Simulation summary

NbWMo14 (#123) / r2SCAN / C_abs/V of a small sphere in water (400–700 nm) 9.2 μm²/μm³ / C_abs/V of a small sphere in water (700–1350 nm) 4.3 μm²/μm³